Calculated properties

| crystal | system | theory | remark | minimum nonbonded H(ads)···H(surf) distance [Å] |
|---|---|---|---|---|
| RuCp2 adsorbed on Si(110), with one H on each top Si atom | coverage 0.80 per nm², intact | r2SCAN+rVV10 | - | 2.31 |
| GeEt4 adsorbed on α-cristobalite SiO2(101) with 4.9 single silanols per nm² | coverage 0.61 per nm², intact | r2SCAN+rVV10 | - | 1.97 |
| RuCp2 adsorbed on 4H-SiC(0001), with one H on each top Si atom | coverage 1.02 per nm², intact | r2SCAN+rVV10 | - | 2.46 |
| MgCp2 adsorbed on TiN(111), with a full layer of NH in the places of the next N | coverage 1.08 per nm², intact | r2SCAN+rVV10 | an idealized termination | 2.05 |